With r²SCAN, we obtain for zinc-site iridium (Ir_Zn) in zincite (zinc oxide) (ground-state structure at each charge state q) (remark: not checked against measurements) a lowest principal value of the defect elastic dipole, q = +3, Fermi energy at the valence-band maximum (expansion positive) of 12.8 eV, an elastic dipole P_mid (intermediate eigenvalue, positive for outward expansion of the crystal), charge +3, E_F = VBM of 18.7 eV and a most positive principal value of the elastic dipole tensor for charge state +3, Fermi level pinned at the VBM (positive for an expansive defect) of 18.7 eV.

With HSE, we obtain for C on O's site next to Mg on Hf's site in HfZrO4 (Pc) (an ordered alloy, in its lowest form at each charge) (remark: the supercell may bias an open shell's anisotropy; not checked against measurements) a lowest principal value of the defect elastic dipole, q = -1, Fermi energy at the valence-band maximum (expansion positive) of -1.7 eV, an elastic dipole P_mid (intermediate eigenvalue, positive for outward expansion of the crystal), charge -1, E_F = VBM of 10.7 eV and a most positive principal value of the elastic dipole tensor for charge state -1, Fermi level pinned at the VBM (positive for an expansive defect) of 15.9 eV.

With HSE, we obtain for Sc on Hf's site next to interstitial H in HfO2 (Pca21) (in its lowest form at each charge) (remark: not checked against measurements) a lowest principal value of the defect elastic dipole, q = -2, Fermi energy at the valence-band maximum (expansion positive) of -1.1 eV, an elastic dipole P_mid (intermediate eigenvalue, positive for outward expansion of the crystal), charge -2, E_F = VBM of 8.1 eV and a most positive principal value of the elastic dipole tensor for charge state -2, Fermi level pinned at the VBM (positive for an expansive defect) of 12.4 eV.

Calculations on the phosphorus–tin complex (P_Si–Sn_Si) in alpha-quartz silica (ground-state structure at each charge state q) with DD-r2SCAN (remark: the supercell may bias an open shell's anisotropy; not checked against measurements) yield a lowest eigenvalue of the elastic dipole tensor in charge state 0 (positive for lattice expansion) of -1.4 eV, a middle principal value of the elastic dipole tensor P_ij at q = 0 (positive = expands the crystal) of 3.3 eV and a largest eigenvalue of the defect force-dipole tensor at charge 0 (positive when the defect expands the lattice) of 10.2 eV.

With DD-r2SCAN, we obtain for the beryllium–fluorine complex (Be_Si–F_C) in 4H-silicon carbide (ground-state structure at each charge state q) (remark: not checked against measurements) a lowest principal value of the defect elastic dipole, q = -1, Fermi energy at the valence-band maximum (expansion positive) of -12.5 eV, an elastic dipole P_mid (intermediate eigenvalue, positive for outward expansion of the crystal), charge -1, E_F = VBM of 5.4 eV and a most positive principal value of the elastic dipole tensor for charge state -1, Fermi level pinned at the VBM (positive for an expansive defect) of 17.3 eV.

Calculations on the sulfur–vacancy complex (S_O–V_O) in anatase (titanium dioxide) (at the global minimum of its migration energy profile) with r²SCAN (remark: a rival form or path lies close; not checked against measurements) yield a lowest principal value of the defect elastic dipole, q = +2, Fermi energy at the valence-band maximum (expansion positive) of 10.1 eV, an elastic dipole P_mid (intermediate eigenvalue, positive for outward expansion of the crystal), charge +2, E_F = VBM of 15.4 eV and a most positive principal value of the elastic dipole tensor for charge state +2, Fermi level pinned at the VBM (positive for an expansive defect) of 18.0 eV.

With HSE, we obtain for the arsenic–lithium complex (As_N–Liᵢ) in alpha-gallium nitride (ground-state structure at each charge state q) (remark: not checked against measurements) a lowest principal value of the defect elastic dipole, q = +1, Fermi energy at the valence-band maximum (expansion positive) of 26.0 eV, an elastic dipole P_mid (intermediate eigenvalue, positive for outward expansion of the crystal), charge +1, E_F = VBM of 27.4 eV and a most positive principal value of the elastic dipole tensor for charge state +1, Fermi level pinned at the VBM (positive for an expansive defect) of 28.3 eV.

Calculations on the sulfur–chlorine complex (S_Si–Clᵢ) in diamond cubic silicon (ground-state structure at each charge state q) with r²SCAN yield a lowest eigenvalue of the elastic dipole tensor in charge state 0 (positive for lattice expansion) of 4.7 eV, a middle principal value of the elastic dipole tensor P_ij at q = 0 (positive = expands the crystal) of 8.8 eV and a largest eigenvalue of the defect force-dipole tensor at charge 0 (positive when the defect expands the lattice) of 24.9 eV.

Calculations on the magnesium–sulfur complex (Mg_Al–S_N) in wurtzite aluminum nitride (P6₃mc) (ground-state structure at each charge state q) with r²SCAN (remark: not checked against measurements) yield a lowest principal value of the defect elastic dipole, q = +1, Fermi energy at the valence-band maximum (expansion positive) of 18.5 eV, an elastic dipole P_mid (intermediate eigenvalue, positive for outward expansion of the crystal), charge +1, E_F = VBM of 22.1 eV and a most positive principal value of the elastic dipole tensor for charge state +1, Fermi level pinned at the VBM (positive for an expansive defect) of 23.6 eV.

Calculations on the silicon–vacancy complex (Si_In–V_P) in ZB indium phosphide (ground-state structure at each charge state q) with r²SCAN yield a lowest eigenvalue of the elastic dipole tensor in charge state 0 (positive for lattice expansion) of -19.9 eV, a middle principal value of the elastic dipole tensor P_ij at q = 0 (positive = expands the crystal) of -13.1 eV and a largest eigenvalue of the defect force-dipole tensor at charge 0 (positive when the defect expands the lattice) of -1.6 eV.

Calculations on the boron–fluorine complex (B_Be–F_O) in wurtzite beryllium oxide (P6₃mc) (ground-state structure at each charge state q) with DD-r2SCAN (remark: not checked against measurements) yield a lowest principal value of the defect elastic dipole, q = -1, Fermi energy at the valence-band maximum (expansion positive) of 4.1 eV, an elastic dipole P_mid (intermediate eigenvalue, positive for outward expansion of the crystal), charge -1, E_F = VBM of 18.6 eV and a most positive principal value of the elastic dipole tensor for charge state -1, Fermi level pinned at the VBM (positive for an expansive defect) of 24.2 eV.

With GGA-PBEsol, we obtain for the palladium interstitial (Pdᵢ) in CuAu-I ordered In₀.₅Ga₀.₅As (P4̄m2) (ordered alloy, lowest-energy configuration along the migration path) (remark: a rival form or path lies close; not checked against measurements) a lowest eigenvalue of the elastic dipole tensor in charge state 0 (positive for lattice expansion) of 1.6 eV, a middle principal value of the elastic dipole tensor P_ij at q = 0 (positive = expands the crystal) of 1.9 eV and a largest eigenvalue of the defect force-dipole tensor at charge 0 (positive when the defect expands the lattice) of 3.8 eV.

With r²SCAN, we obtain for the nitrogen–zirconium complex (N_O–Zr_Al) in sapphire (alumina) (ground-state structure at each charge state q) (remark: not checked against measurements) a lowest eigenvalue of the elastic dipole tensor in charge state 0 (positive for lattice expansion) of 16.3 eV, a middle principal value of the elastic dipole tensor P_ij at q = 0 (positive = expands the crystal) of 21.1 eV and a largest eigenvalue of the defect force-dipole tensor at charge 0 (positive when the defect expands the lattice) of 21.9 eV.

With HSE, we obtain for Hf on In's site next to Mg on In's site in bixbyite In2O3 (Ia-3) (in its lowest form at each charge) (remark: the supercell may bias an open shell's anisotropy; not checked against measurements) a lowest principal value of the defect elastic dipole, q = +1, Fermi energy at the valence-band maximum (expansion positive) of -6.5 eV, an elastic dipole P_mid (intermediate eigenvalue, positive for outward expansion of the crystal), charge +1, E_F = VBM of -5.3 eV and a most positive principal value of the elastic dipole tensor for charge state +1, Fermi level pinned at the VBM (positive for an expansive defect) of -2.5 eV.

Calculations on the silicon–oxygen complex (Si_Ge–Oᵢ) in α-germanium (ground-state structure at each charge state q) with DD-r2SCAN yield a lowest eigenvalue of the elastic dipole tensor in charge state 0 (positive for lattice expansion) of 0.7 eV, a middle principal value of the elastic dipole tensor P_ij at q = 0 (positive = expands the crystal) of 1.0 eV and a largest eigenvalue of the defect force-dipole tensor at charge 0 (positive when the defect expands the lattice) of 13.6 eV.

With r²SCAN, we obtain for Al on Ge's site next to P on Ge's site in alpha-quartz GeO2 (P3121) (in its lowest form at each charge) (remark: not checked against measurements) a lowest eigenvalue of the elastic dipole tensor in charge state 0 (positive for lattice expansion) of -2.9 eV, a middle principal value of the elastic dipole tensor P_ij at q = 0 (positive = expands the crystal) of -1.9 eV and a largest eigenvalue of the defect force-dipole tensor at charge 0 (positive when the defect expands the lattice) of 0.6 eV.

Calculations on interstitial Si in zinc-blende ZnS (F-43m) (in the lowest form on its migration path) with r²SCAN (remark: a rival form or path lies close; not checked against measurements) yield a lowest eigenvalue of the elastic dipole tensor in charge state 0 (positive for lattice expansion) of 12.0 eV, a middle principal value of the elastic dipole tensor P_ij at q = 0 (positive = expands the crystal) of 14.1 eV and a largest eigenvalue of the defect force-dipole tensor at charge 0 (positive when the defect expands the lattice) of 15.8 eV.

With r²SCAN, we obtain for the tantalum–vacancy complex (Ta_Zr–V_O) in monoclinic zirconia (ground-state structure at each charge state q) (remark: not checked against measurements) a lowest principal value of the defect elastic dipole, q = +1, Fermi energy at the valence-band maximum (expansion positive) of -8.4 eV, an elastic dipole P_mid (intermediate eigenvalue, positive for outward expansion of the crystal), charge +1, E_F = VBM of -6.4 eV and a most positive principal value of the elastic dipole tensor for charge state +1, Fermi level pinned at the VBM (positive for an expansive defect) of -4.3 eV.

With DD-r2SCAN, we obtain for F on O's site next to La on Hf's site in HfSiO4 (I41/amd) (in its lowest form at each charge) (remark: not checked against measurements) a lowest eigenvalue of the elastic dipole tensor in charge state 0 (positive for lattice expansion) of 24.9 eV, a middle principal value of the elastic dipole tensor P_ij at q = 0 (positive = expands the crystal) of 26.8 eV and a largest eigenvalue of the defect force-dipole tensor at charge 0 (positive when the defect expands the lattice) of 29.6 eV.

Calculations on P on Ru's site in B2 RuAl (Pm-3m) with GGA-PBEsol (remark: not checked against measurements) yield a lowest eigenvalue of the elastic dipole tensor (positive for lattice expansion) of 2.4 eV, a median of the three elastic dipole tensor eigenvalues (positive when the crystal tends to expand) of 2.4 eV and a largest principal value of the elastic dipole tensor (positive for lattice expansion) of 4.5 eV.

Calculations on the boron–germanium complex (B_C–Ge_C) in cubic diamond (carbon) (ground-state structure at each charge state q) with HSE yield a lowest eigenvalue of the elastic dipole tensor in charge state 0 (positive for lattice expansion) of 27.5 eV, a middle principal value of the elastic dipole tensor P_ij at q = 0 (positive = expands the crystal) of 39.5 eV and a largest eigenvalue of the defect force-dipole tensor at charge 0 (positive when the defect expands the lattice) of 39.5 eV.

Calculations on the magnesium–nitrogen complex (Mg_Sc–N_O) in bixbyite scandium oxide (ground-state structure at each charge state q) with DD-r2SCAN (remark: the supercell may bias an open shell's anisotropy; not checked against measurements) yield a lowest principal value of the defect elastic dipole, q = +2, Fermi energy at the valence-band maximum (expansion positive) of 0.4 eV, an elastic dipole P_mid (intermediate eigenvalue, positive for outward expansion of the crystal), charge +2, E_F = VBM of 7.5 eV and a most positive principal value of the elastic dipole tensor for charge state +2, Fermi level pinned at the VBM (positive for an expansive defect) of 9.4 eV.

With r²SCAN, we obtain for the aluminum–vacancy complex (Al_Mg–V_Mg) in magnesium oxide (Fm3̄m) (ground-state structure at each charge state q) (remark: not checked against measurements) a lowest principal value of the defect elastic dipole, q = -1, Fermi energy at the valence-band maximum (expansion positive) of -4.1 eV, an elastic dipole P_mid (intermediate eigenvalue, positive for outward expansion of the crystal), charge -1, E_F = VBM of -1.9 eV and a most positive principal value of the elastic dipole tensor for charge state -1, Fermi level pinned at the VBM (positive for an expansive defect) of -1.5 eV.

With r²SCAN, we obtain for C on N's site next to Mg on B's site in BN (F-43m) (in its lowest form at each charge) (remark: not checked against measurements) a lowest principal value of the defect elastic dipole, q = -1, Fermi energy at the valence-band maximum (expansion positive) of 23.8 eV, an elastic dipole P_mid (intermediate eigenvalue, positive for outward expansion of the crystal), charge -1, E_F = VBM of 31.3 eV and a most positive principal value of the elastic dipole tensor for charge state -1, Fermi level pinned at the VBM (positive for an expansive defect) of 31.3 eV.